Relaxed structures from a DFT study of interstitial C at the coincidence interface of C54 TiSi2(001) with N-terminated TiN(111)

They can include metastable forms and reference structures, such as a clean host or a free molecule. Learned potentials proposed many of the starting structures, and made any amorphous part.

A slab (CN76Si80Ti97), relaxed in r2SCAN with the first 59 atoms held:
254
Lattice="11.873 4.1324 0 2.3153 12.3972 0 0 0 33.91" pbc="T T F"
Ti 6.746 12.921 12.448
Ti 1.578 0.713 12.522
Ti 6.043 2.951 12.542
Ti 7.681 5.336 12.515
Ti 4.798 5.538 12.549
Ti 12.162 7.48 12.549
Ti 9.275 7.725 12.517
Ti 6.421 7.929 12.505
Ti 3.5 8.15 12.505
Ti 7.993 10.312 12.549
Ti 5.175 10.5 12.481
Ti 3.167 3.127 12.57
Ti 10.599 5.1 12.567
Ti 1.856 5.755 12.616
Ti 10.864 10.109 12.579
Ti 2.295 10.737 12.608
Ti 12.488 12.507 12.615
Ti 9.603 12.75 12.583
Ti 11.27 15.127 12.567
N 4.554 2.164 13.589
N 1.678 2.338 13.645
N 10.671 6.753 13.614
N 7.794 7.007 13.595
N 2.052 7.411 13.627
N 6.182 4.607 13.705
N 6.521 9.55 13.667
N 10.901 11.841 13.749
N 5.36 12.186 13.702
N 9.073 4.479 13.825
N 9.327 9.389 13.814
N 3.772 9.729 13.78
N 8.017 12.063 13.768
N 2.46 12.357 13.805
N 9.78 14.42 13.758
N 12.162 9.112 13.855
N 12.675 14.261 13.866
N 3.288 4.793 14.218
N 4.884 7.175 14.187
Si 6.691 12.444 15.05
Si 4.202 8.616 15.145
Ti 4.228 11.303 15.128
Ti 9.151 11.1 15.164
Ti 4.386 2.995 15.349
Si 9.044 5.598 15.298
Si 4.327 5.831 15.348
Ti 6.818 7.095 15.321
Ti 11.35 15.359 15.311
Si 1.913 1.937 15.376
Si 6.701 4.378 15.406
Ti 11.506 7.205 15.37
Si 9.211 8.439 15.38
Si 6.61 9.917 15.395
Si 11.436 12.152 15.444
Si 13.279 13.705 15.445
Si 9.079 14.273 15.39
Si 11.72 4.642 15.452
Ti 1.909 7.104 15.523
Si 11.635 9.757 15.483
Si 2.072 4.324 15.581
C 6.637 11.259 6.087
N 6.54 9.904 6.396
N 7.86 11.852 6.401
N 5.513 12.025 6.396
N 4.558 2.197 6.499
N 1.715 2.383 6.511
N 9.057 4.369 6.52
N 6.172 4.607 6.524
N 3.297 4.821 6.527
N 10.686 6.759 6.523
N 7.785 7.035 6.502
N 4.915 7.253 6.508
N 2.007 7.419 6.538
N 12.286 9.155 6.535
N 9.402 9.382 6.504
N 3.637 9.81 6.503
N 10.97 11.752 6.528
N 2.423 12.396 6.51
N 12.619 14.148 6.536
N 9.716 14.348 6.515
Ti 3.08 1.464 7.321
Ti 9.168 6.042 7.342
Ti 7.911 8.675 7.321
Ti 5.01 8.894 7.324
Ti 9.493 11.024 7.332
Ti 3.771 11.451 7.323
Ti 8.225 13.654 7.325
Ti 7.544 3.649 7.351
Ti 4.67 3.887 7.37
Ti 1.801 4.078 7.362
Ti 12.063 5.807 7.361
Ti 6.287 6.279 7.351
Ti 3.398 6.493 7.363
Ti 10.797 8.415 7.373
Ti 2.116 9.075 7.388
Ti 12.382 10.816 7.383
Ti 11.114 13.425 7.378
Ti 12.752 15.819 7.355
Ti 6.64 11.264 8.047
N 1.581 0.735 8.837
N 6.063 2.914 8.839
N 3.172 3.142 8.844
N 7.682 5.314 8.848
N 9.28 7.714 8.844
N 6.402 7.946 8.83
N 3.526 8.14 8.848
N 10.563 5.099 8.855
N 4.79 5.533 8.862
N 1.905 5.751 8.873
N 12.166 7.498 8.854
N 10.893 10.111 8.873
N 8.059 10.297 8.9
N 5.098 10.519 8.896
N 2.262 10.752 8.852
N 12.512 12.496 8.879
N 9.621 12.703 8.854
N 6.76 12.976 8.903
N 11.265 15.099 8.868
Ti 4.562 2.213 10.023
Ti 1.662 2.436 10.043
Ti 9.068 4.372 10.041
Ti 10.664 6.768 10.032
Ti 7.776 6.958 10.02
Ti 4.897 7.177 10.022
Ti 9.4 9.39 10.037
Ti 3.649 9.81 10.04
Ti 9.773 14.397 10.035
Ti 6.176 4.588 10.067
Ti 3.289 4.809 10.067
Ti 2.03 7.401 10.087
Ti 12.288 9.165 10.066
Ti 6.513 9.541 10.123
Ti 11.038 11.778 10.088
Ti 8.199 12.007 10.123
Ti 5.197 12.234 10.107
Ti 2.368 12.414 10.054
Ti 12.652 14.159 10.066
N 3.052 1.508 11.281
N 7.572 3.65 11.293
N 4.665 3.887 11.309
N 1.789 4.093 11.312
N 12.06 5.817 11.282
N 9.186 6.041 11.288
N 6.273 6.247 11.283
N 3.398 6.462 11.319
N 10.79 8.447 11.297
N 7.904 8.635 11.287
N 5.007 8.831 11.28
N 2.131 9.075 11.328
N 12.395 10.832 11.345
N 9.519 11.049 11.347
N 6.644 11.249 11.266
N 3.747 11.452 11.323
N 11.136 13.453 11.324
N 8.268 13.691 11.286
N 12.769 15.822 11.32
Ti 3.096 9.142 17.375
Ti 7.899 9.152 17.428
Si 3.058 11.845 17.444
Si 7.864 11.906 17.403
Ti 5.544 13.339 17.391
Ti 10.284 5.034 17.461
Ti 5.526 5.077 17.513
Si 3.234 6.416 17.537
Si 5.498 7.81 17.504
Si 10.284 10.533 17.512
Si 5.513 10.643 17.458
Ti 10.243 13.298 17.458
Si 12.647 14.771 17.52
Si 5.585 2.344 17.596
Si 0.864 2.354 17.589
Si 3.188 3.649 17.585
Si 7.85 3.644 17.568
Si 7.985 6.449 17.564
Si 10.254 7.732 17.559
Ti 12.715 9.177 17.662
Si 12.585 11.851 17.696
Si 7.965 10.561 19.54
Ti 0.792 0.863 19.6
Si 3.186 7.775 19.623
Si 7.88 7.785 19.637
Ti 5.539 9.217 19.631
Ti 10.323 9.165 19.633
Si 3.193 10.55 19.582
Si 5.465 11.927 19.559
Si 10.265 11.897 19.645
Ti 7.85 13.282 19.649
Si 3.209 2.285 19.718
Si 0.829 3.573 19.729
Si 5.449 3.635 19.728
Si 10.184 3.672 19.656
Ti 3.186 5.047 19.663
Ti 7.881 5.057 19.727
Si 10.332 6.421 19.652
Si 5.539 6.512 19.692
Ti 12.62 13.356 19.672
Si 10.227 14.717 19.696
Si 12.759 10.597 19.779
Si 2.142 8.649 21.627
Si 11.391 5.482 21.706
Si 11.558 8.604 21.697
Si 9.122 9.829 21.742
Ti 6.794 11.222 21.653
Si 4.277 12.537 21.674
Ti 13.774 15.336 21.742
Si 2.018 5.437 21.842
Si 6.638 5.844 21.84
Ti 9.11 7.097 21.792
Si 6.808 8.581 21.789
Si 4.355 9.985 21.812
Si 9.094 12.6 21.771
Si 6.515 13.739 21.818
Ti 6.661 3.017 21.923
Si 9.09 4.398 21.88
Si 4.356 4.588 21.903
Ti 11.498 11.25 21.886
Si 11.388 14.007 21.851
Ti 1.941 2.843 21.997
Ti 4.329 7.231 21.992
Si 11.29 7.05 23.477
Si 1.827 7.168 23.453
Si 4.274 2.855 23.564
Si 6.793 4.723 23.901
Si 9.179 8.556 23.882
Si 11.743 9.713 23.942
Si 1.978 9.759 23.853
Si 7.121 9.982 23.89
Ti 9.418 11.179 23.903
Ti 5.243 12.076 23.929
Si 9.198 13.746 23.86
Si 9.034 5.724 24.033
Ti 6.798 7.334 24.028
Ti 11.311 15.392 24.041
Si 4.88 9.216 24.062
Si 11.57 12.787 24.078
Si 13.839 16.306 24.085
Ti 2.847 4.915 24.254
Si 1.552 2.699 24.664
Ti 3.233 7.841 25.393
Si 7.488 12.855 25.435
Ti 5.934 3.073 25.485
Si 5.065 5.684 25.456
Si 3.57 10.439 25.636
Si 1.102 0.511 25.818
Ti 11.04 8.155 25.787
Ti 10.345 4.888 26.135
Si 8.29 8.259 26.094
Ti 10.129 13.074 26.133
Ti 12.856 14.378 26.112
Ti 7.609 5.578 26.159
Si 10.78 10.552 26.344
Si 8.418 10.786 26.36
Si 12.645 11.968 26.426
Si 8.353 3.183 26.647
Si 9.561 6.861 27.413

A slab (CN76Si80Ti97), relaxed in r2SCAN with the first 59 atoms held:
254
Lattice="11.873 4.1324 0 2.3153 12.3972 0 0 0 33.91" pbc="T T F"
Ti 6.746 12.921 12.448
Ti 1.578 0.713 12.522
Ti 6.043 2.951 12.542
Ti 7.681 5.336 12.515
Ti 4.798 5.538 12.549
Ti 12.162 7.48 12.549
Ti 9.275 7.725 12.517
Ti 6.421 7.929 12.505
Ti 3.5 8.15 12.505
Ti 7.993 10.312 12.549
Ti 5.175 10.5 12.481
Ti 3.167 3.127 12.57
Ti 10.599 5.1 12.567
Ti 1.856 5.755 12.616
Ti 10.864 10.109 12.579
Ti 2.295 10.737 12.608
Ti 12.488 12.507 12.615
Ti 9.603 12.75 12.583
Ti 11.27 15.127 12.567
N 4.554 2.164 13.589
N 1.678 2.338 13.645
N 10.671 6.753 13.614
N 7.794 7.007 13.595
N 2.052 7.411 13.627
N 6.182 4.607 13.705
N 6.521 9.55 13.667
N 10.901 11.841 13.749
N 5.36 12.186 13.702
N 9.073 4.479 13.825
N 9.327 9.389 13.814
N 3.772 9.729 13.78
N 8.017 12.063 13.768
N 2.46 12.357 13.805
N 9.78 14.42 13.758
N 12.162 9.112 13.855
N 12.675 14.261 13.866
N 3.288 4.793 14.218
N 4.884 7.175 14.187
Si 6.691 12.444 15.05
Si 4.202 8.616 15.145
Ti 4.228 11.303 15.128
Ti 9.151 11.1 15.164
Ti 4.386 2.995 15.349
Si 9.044 5.598 15.298
Si 4.327 5.831 15.348
Ti 6.818 7.095 15.321
Ti 11.35 15.359 15.311
Si 1.913 1.937 15.376
Si 6.701 4.378 15.406
Ti 11.506 7.205 15.37
Si 9.211 8.439 15.38
Si 6.61 9.917 15.395
Si 11.436 12.152 15.444
Si 13.279 13.705 15.445
Si 9.079 14.273 15.39
Si 11.72 4.642 15.452
Ti 1.909 7.104 15.523
Si 11.635 9.757 15.483
Si 2.072 4.324 15.581
N 0.057 0.026 6.519
N 4.558 2.206 6.512
N 1.672 2.425 6.52
N 9.057 4.37 6.523
N 6.173 4.591 6.523
N 3.288 4.813 6.53
N 10.67 6.77 6.522
N 7.788 6.981 6.512
N 4.901 7.196 6.518
N 2.02 7.417 6.542
N 12.283 9.168 6.538
N 9.409 9.379 6.518
N 6.522 9.592 6.503
N 3.632 9.807 6.517
N 11.026 11.769 6.539
N 8.145 11.99 6.509
N 5.254 12.208 6.5
N 12.634 14.158 6.536
N 9.763 14.379 6.526
Ti 3.053 1.476 7.331
Ti 12.047 5.822 7.35
Ti 9.166 6.039 7.343
Ti 6.284 6.261 7.342
Ti 7.902 8.651 7.332
Ti 5.017 8.867 7.333
Ti 9.516 11.044 7.347
Ti 6.636 11.263 7.318
Ti 3.754 11.476 7.332
Ti 8.251 13.658 7.337
Ti 7.55 3.651 7.351
Ti 4.666 3.869 7.351
Ti 1.787 4.086 7.361
Ti 3.4 6.478 7.363
Ti 10.783 8.431 7.354
Ti 2.137 9.083 7.37
Ti 12.396 10.827 7.383
Ti 11.133 13.433 7.368
Ti 12.748 15.825 7.355
N 1.56 0.751 8.874
N 6.064 2.924 8.876
N 3.172 3.152 8.881
N 10.56 5.099 8.886
N 7.686 5.311 8.88
N 4.786 5.532 8.894
N 1.904 5.752 8.906
N 12.167 7.501 8.886
N 9.288 7.712 8.881
N 6.401 7.917 8.867
N 3.519 8.138 8.885
N 10.9 10.106 8.91
N 8.028 10.32 8.868
N 5.136 10.54 8.858
N 2.256 10.748 8.889
N 12.513 12.495 8.912
N 9.646 12.714 8.891
N 6.759 12.938 8.865
N 11.265 15.103 8.9
Ti 4.561 2.233 10.019
Ti 1.671 2.424 10.042
Ti 9.067 4.371 10.035
Ti 10.677 6.762 10.038
Ti 7.778 6.968 10.023
Ti 4.897 7.191 10.023
Ti 9.405 9.376 10.03
Ti 6.518 9.589 10.017
Ti 3.638 9.8 10.036
Ti 8.145 11.988 10.008
Ti 5.249 12.2 9.986
Ti 9.764 14.391 10.037
Ti 6.174 4.596 10.071
Ti 3.294 4.815 10.069
Ti 2.022 7.402 10.095
Ti 12.289 9.164 10.065
Ti 11.026 11.773 10.091
Ti 2.378 12.409 10.06
Ti 12.651 14.153 10.068
N 6.644 11.252 11.228
N 3.058 1.486 11.259
N 7.57 3.651 11.299
N 4.665 3.881 11.309
N 1.793 4.089 11.32
N 12.067 5.813 11.29
N 9.186 6.041 11.294
N 6.273 6.253 11.291
N 3.397 6.466 11.327
N 10.784 8.451 11.298
N 7.893 8.651 11.267
N 5.026 8.847 11.256
N 2.134 9.08 11.327
N 9.499 11.059 11.322
N 3.772 11.46 11.295
N 11.13 13.45 11.332
N 8.259 13.67 11.263
N 12.772 15.82 11.328
N 12.389 10.828 11.353
Ti 3.096 9.139 17.36
Ti 7.895 9.166 17.438
Si 3.08 11.882 17.435
Si 7.862 11.909 17.428
Ti 5.543 13.337 17.419
Ti 10.288 5.046 17.456
Ti 5.526 5.066 17.509
Si 3.228 6.404 17.532
Si 7.99 6.447 17.542
Si 5.503 7.802 17.464
Si 10.282 10.531 17.538
Si 5.524 10.675 17.459
Ti 10.243 13.296 17.461
Si 12.64 14.778 17.504
Si 5.583 2.329 17.599
Si 0.87 2.353 17.611
Si 3.185 3.635 17.596
Si 7.849 3.644 17.553
Si 10.264 7.75 17.578
Ti 12.714 9.167 17.666
Si 12.576 11.831 17.686
Si 3.168 10.561 19.495
Ti 0.826 0.858 19.634
Si 10.189 3.681 19.628
Si 3.175 7.782 19.602
Si 7.921 7.774 19.609
Ti 5.546 9.19 19.555
Si 7.92 10.595 19.605
Si 5.462 11.91 19.636
Ti 12.6 13.349 19.642
Si 5.462 3.628 19.724
Ti 3.195 5.05 19.665
Ti 7.896 5.063 19.701
Si 10.366 6.426 19.656
Si 5.548 6.51 19.659
Ti 10.309 9.178 19.685
Si 10.224 11.902 19.668
Ti 7.856 13.287 19.68
Si 10.226 14.726 19.683
Si 3.22 2.288 19.763
Si 0.839 3.578 19.771
Si 12.748 10.58 19.776
Si 2.055 8.603 21.61
Si 4.27 9.966 21.577
Si 11.482 5.506 21.744
Si 6.84 8.516 21.677
Si 11.57 8.602 21.749
Ti 13.802 15.312 21.661
Si 9.115 4.424 21.838
Si 6.647 5.849 21.805
Ti 9.146 7.141 21.791
Si 9.078 9.878 21.811
Ti 6.671 11.121 21.85
Si 4.329 12.466 21.819
Si 9.052 12.593 21.834
Si 11.391 14.046 21.811
Ti 6.689 3.042 21.924
Si 4.377 4.579 21.892
Si 2.032 5.481 21.854
Ti 11.516 11.271 21.873
Si 6.559 13.71 21.869
Ti 4.316 7.196 21.95
Ti 1.96 2.874 22.08
Si 1.874 7.23 23.525
Si 4.39 2.885 23.577
Si 11.266 7.005 23.579
Si 5.205 9.313 23.604
Si 2.562 9.852 23.737
Si 11.341 3.976 23.878
Si 6.809 4.785 23.901
Si 9.274 8.634 23.897
Si 11.78 9.785 23.934
Si 11.669 12.896 23.942
Si 9.214 13.782 23.912
Si 9.033 5.771 23.967
Ti 6.869 7.402 24.018
Ti 9.479 11.236 24.012
Ti 11.218 15.476 24.006
Ti 2.967 4.992 24.227
Ti 5.763 12.431 24.369
Si 7.28 10.094 24.654
Si 1.459 2.983 24.888
C 2.05 1.257 25.048
Ti 3.622 8.026 25.212
Si 5.179 5.761 25.468
Ti 6.059 3.131 25.55
Si 3.39 12.254 25.731
Ti 11.043 8.325 25.839
Si 4.732 10.29 25.773
Si 7.916 12.907 25.795
Ti 10.527 5.103 25.936
Ti 13.21 14.665 25.926
Si 8.374 8.168 26.073
Ti 10.487 13.256 26.107
Ti 7.722 5.621 26.155
Si 13.019 12.199 26.17
Si 11.168 10.744 26.314
Si 8.626 3.307 26.62
Si 8.82 10.789 26.652
Si 9.649 6.886 27.475

A slab (N76Si80Ti97), relaxed in r2SCAN with the first 59 atoms held:
253
Lattice="11.873 4.1324 0 2.3153 12.3972 0 0 0 33.91" pbc="T T F"
Ti 6.746 12.921 12.448
Ti 1.578 0.713 12.522
Ti 6.043 2.951 12.542
Ti 7.681 5.336 12.515
Ti 4.798 5.538 12.549
Ti 12.162 7.48 12.549
Ti 9.275 7.725 12.517
Ti 6.421 7.929 12.505
Ti 3.5 8.15 12.505
Ti 7.993 10.312 12.549
Ti 5.175 10.5 12.481
Ti 3.167 3.127 12.57
Ti 10.599 5.1 12.567
Ti 1.856 5.755 12.616
Ti 10.864 10.109 12.579
Ti 2.295 10.737 12.608
Ti 12.488 12.507 12.615
Ti 9.603 12.75 12.583
Ti 11.27 15.127 12.567
N 4.554 2.164 13.589
N 1.678 2.338 13.645
N 10.671 6.753 13.614
N 7.794 7.007 13.595
N 2.052 7.411 13.627
N 6.182 4.607 13.705
N 6.521 9.55 13.667
N 10.901 11.841 13.749
N 5.36 12.186 13.702
N 9.073 4.479 13.825
N 9.327 9.389 13.814
N 3.772 9.729 13.78
N 8.017 12.063 13.768
N 2.46 12.357 13.805
N 9.78 14.42 13.758
N 12.162 9.112 13.855
N 12.675 14.261 13.866
N 3.288 4.793 14.218
N 4.884 7.175 14.187
Si 6.691 12.444 15.05
Si 4.202 8.616 15.145
Ti 4.228 11.303 15.128
Ti 9.151 11.1 15.164
Ti 4.386 2.995 15.349
Si 9.044 5.598 15.298
Si 4.327 5.831 15.348
Ti 6.818 7.095 15.321
Ti 11.35 15.359 15.311
Si 1.913 1.937 15.376
Si 6.701 4.378 15.406
Ti 11.506 7.205 15.37
Si 9.211 8.439 15.38
Si 6.61 9.917 15.395
Si 11.436 12.152 15.444
Si 13.279 13.705 15.445
Si 9.079 14.273 15.39
Si 11.72 4.642 15.452
Ti 1.909 7.104 15.523
Si 11.635 9.757 15.483
Si 2.072 4.324 15.581
N 0.057 0.026 6.519
N 4.558 2.206 6.512
N 1.672 2.425 6.519
N 9.057 4.37 6.523
N 6.173 4.591 6.523
N 3.288 4.813 6.53
N 10.67 6.77 6.522
N 7.788 6.981 6.512
N 4.901 7.196 6.518
N 2.019 7.417 6.542
N 12.283 9.168 6.538
N 9.409 9.379 6.518
N 6.522 9.592 6.504
N 3.632 9.807 6.517
N 11.026 11.769 6.539
N 8.145 11.99 6.509
N 5.254 12.208 6.5
N 12.634 14.158 6.536
N 9.763 14.379 6.526
Ti 3.053 1.476 7.33
Ti 12.047 5.822 7.349
Ti 9.166 6.039 7.343
Ti 6.284 6.261 7.342
Ti 7.902 8.651 7.332
Ti 5.017 8.867 7.333
Ti 9.516 11.044 7.348
Ti 6.636 11.263 7.318
Ti 3.754 11.476 7.332
Ti 8.251 13.658 7.337
Ti 7.55 3.651 7.351
Ti 4.666 3.87 7.351
Ti 1.787 4.086 7.361
Ti 3.4 6.478 7.363
Ti 10.783 8.431 7.354
Ti 2.137 9.083 7.37
Ti 12.395 10.827 7.383
Ti 11.133 13.433 7.368
Ti 12.748 15.825 7.355
N 1.559 0.751 8.874
N 6.064 2.924 8.876
N 3.171 3.152 8.881
N 10.56 5.099 8.886
N 7.686 5.311 8.88
N 4.786 5.532 8.894
N 1.904 5.752 8.906
N 12.167 7.501 8.886
N 9.288 7.712 8.881
N 6.401 7.917 8.867
N 3.519 8.138 8.885
N 10.9 10.106 8.91
N 8.028 10.32 8.868
N 5.136 10.54 8.858
N 2.256 10.748 8.889
N 12.513 12.495 8.912
N 9.646 12.714 8.892
N 6.759 12.938 8.865
N 11.265 15.103 8.9
Ti 4.561 2.233 10.019
Ti 1.671 2.424 10.042
Ti 9.066 4.371 10.035
Ti 10.677 6.762 10.038
Ti 7.778 6.968 10.024
Ti 4.897 7.192 10.023
Ti 9.405 9.376 10.03
Ti 6.517 9.589 10.017
Ti 3.638 9.8 10.036
Ti 8.145 11.988 10.008
Ti 5.249 12.2 9.985
Ti 9.763 14.391 10.037
Ti 6.174 4.596 10.071
Ti 3.294 4.815 10.069
Ti 2.022 7.401 10.095
Ti 12.288 9.164 10.065
Ti 11.026 11.773 10.091
Ti 2.378 12.409 10.06
Ti 12.651 14.153 10.068
N 6.644 11.252 11.228
N 3.058 1.486 11.259
N 7.57 3.651 11.299
N 4.665 3.881 11.309
N 1.793 4.089 11.32
N 12.067 5.813 11.29
N 9.186 6.042 11.294
N 6.273 6.252 11.291
N 3.397 6.466 11.327
N 10.784 8.451 11.298
N 7.893 8.652 11.267
N 5.026 8.847 11.256
N 2.134 9.08 11.327
N 9.498 11.059 11.322
N 3.772 11.46 11.295
N 11.13 13.45 11.332
N 8.259 13.67 11.263
N 12.772 15.82 11.328
N 12.388 10.828 11.353
Ti 3.099 9.146 17.362
Ti 7.895 9.17 17.441
Si 3.087 11.889 17.44
Si 7.858 11.896 17.436
Ti 5.542 13.335 17.427
Si 7.853 3.635 17.546
Ti 10.287 5.045 17.45
Ti 5.526 5.069 17.498
Si 3.227 6.41 17.531
Si 7.99 6.45 17.532
Si 5.505 7.812 17.46
Si 10.284 10.522 17.548
Si 5.536 10.689 17.475
Ti 10.236 13.285 17.466
Si 12.647 14.773 17.503
Si 0.868 2.349 17.615
Si 5.581 2.321 17.591
Si 3.187 3.639 17.591
Si 10.265 7.76 17.578
Ti 12.715 9.169 17.666
Si 12.572 11.83 17.692
Si 3.177 10.569 19.503
Si 10.19 3.678 19.613
Si 10.357 6.418 19.643
Si 5.54 6.513 19.639
Si 3.168 7.788 19.597
Si 7.908 7.774 19.596
Ti 5.535 9.192 19.557
Si 7.906 10.595 19.632
Ti 0.847 0.86 19.651
Si 5.47 3.634 19.694
Ti 3.187 5.057 19.657
Ti 7.896 5.057 19.679
Ti 10.289 9.17 19.714
Si 5.465 11.91 19.691
Si 10.221 11.883 19.678
Ti 7.875 13.278 19.676
Ti 12.602 13.346 19.654
Si 10.232 14.716 19.676
Si 3.215 2.282 19.752
Si 0.831 3.592 19.764
Si 12.738 10.575 19.788
Si 2.066 8.593 21.621
Si 4.27 9.991 21.604
Ti 13.781 15.307 21.648
Si 11.448 5.492 21.703
Si 6.797 8.498 21.656
Si 9.115 4.405 21.811
Si 4.374 4.594 21.833
Si 6.637 5.818 21.774
Ti 9.126 7.118 21.762
Si 11.578 8.589 21.771
Si 9.069 12.58 21.85
Si 6.565 13.732 21.8
Si 11.39 14.027 21.819
Ti 6.697 3.025 21.899
Si 2.034 5.464 21.872
Ti 4.317 7.182 21.919
Si 9.065 9.861 21.864
Ti 11.52 11.265 21.899
Ti 1.951 2.858 22.021
Ti 6.664 11.139 21.982
Si 4.269 12.528 21.953
Si 4.505 2.963 23.465
Si 11.266 6.909 23.565
Si 1.952 7.191 23.552
Si 5.247 9.243 23.555
Si 6.856 4.75 23.85
Si 2.396 9.852 23.757
Si 9.052 5.749 23.931
Ti 6.927 7.338 23.924
Si 9.427 8.541 23.876
Si 9.325 13.787 23.892
Si 13.828 16.383 23.881
Si 11.841 9.799 23.961
Ti 9.541 11.201 24.02
Si 11.734 12.896 23.988
Ti 11.329 15.461 23.995
Ti 5.491 13.264 24.185
Ti 2.877 4.806 24.28
Si 6.898 11.139 24.631
Si 1.338 2.592 25.074
Ti 3.653 8.156 25.205
Si 5.139 5.747 25.348
Ti 6.059 3.134 25.493
Si 4.762 10.585 25.601
Si 3.414 12.591 25.748
Ti 11.202 8.254 25.816
Si 7.822 13.051 25.773
Ti 10.547 5.144 25.9
Si 8.379 8.401 25.979
Ti 13.147 14.658 25.969
Ti 7.696 5.676 26.097
Ti 10.452 13.223 26.136
Si 12.98 12.188 26.224
Si 11.099 10.704 26.361
Si 8.643 10.854 26.522
Si 8.571 3.325 26.589
Si 9.609 6.989 27.324
